First-principles data

Calculations on a neutral Cu$_{\mathrm{Ir}}$ center in Ru$_{3}$IrCu$_{2}$Al$_{6}$ in P4mm (48-atom simulation cell) with vdW-DF2 yield a density of states within about 0.4 eV of the Fermi level of 0.444 states/eV per atom.
Calculations on plutonium tribromide in Cmcm with rVV10 (remark: doubtful) yield a density of states within about 0.2 eV of the Fermi level of 1.395 states/eV per atom and a spin polarisation near the Fermi level of 100 %.
Calculations on the tetragonal molybdenum dioxide(101) surface (film thickness 5.2 Å) with LDA yield a density of states within about 0.2 eV of the Fermi level of 0.396 states/eV per atom and a largest spin moment on one atom of 0.000 μB.
Calculations on a neutral Va$_{\mathrm{Sn}}$ center (site 2 of 2) in MgPb$_{2}$Sn$_{2}$Se$_{5}$ in Imm2 (30-atom simulation cell) with HSE06 yield a calculated widest gap near the Fermi level of 0.540 eV and a calculated gap between filled and empty levels of 0.059 eV.
Calculations on MgCdHgZnS$_{4}$ in I$\bar{4}$ with r2SCAN yield a volume of 23.2 Å³/atom.
With r2SCAN, we obtain for a Cu$_{\mathrm{Ga}}$ center in Ti$_{2}$GaC MAX phase in P6$_{3}$/mmc (dopant: Cu, 12.5%) a density of states within about 0.4 eV of the Fermi level of 0.447 states/eV per atom.
Calculations on the Zr$_{5}$In(100) surface in Cmmm (film thickness 6.6 Å) with HSE12s yield a density of states within about 0.2 eV of the Fermi level of 1.042 states/eV per atom.
Calculations on FeCoPtNi in R3m with PBEsol yield a density of states within about 0.2 eV of the Fermi level of 1.208 states/eV per atom, a mean Fermi velocity of 2.609 10⁵ m/s, a spin polarisation near the Fermi level of -69.41 % and a largest spin moment on one atom of 2.692 μB.
With HISS+SOC, we obtain for a (001) slab of ScZnIn$_{2}$ (approximately 7 Å in thickness, {0001}-oriented with respect to the parent hexagonal axes) a calculated band gap of 0.00 eV.
With r²SCAN+D3(BJ), we obtain for AlGeSe in C2/m a lattice constant a of 6.673 Å, a lattice constant b of 3.858 Å, a lattice constant c of 11.47 Å, a density of 4.096 g/cm³, a mean distance to the nearest neighbour of 2.435 Å and a mean distance from Al to its 4 nearest neighbours of 2.461 Å.
Calculations on a neutral Sn$_{\mathrm{Ga}}$ center in Fe$_{3}$GaSn$_{2}$ in P6/mmm (36-atom simulation cell) with PBEsol (remark: doubtful) yield a net spin moment of the cell of 0.087 μB and a largest spin moment on one atom of 1.928 μB.
Calculations on the (10-10) surface of Ni2AgIn2 in P-3m1 (11.2 Å film) with HISS yield a work function of 4.22 eV.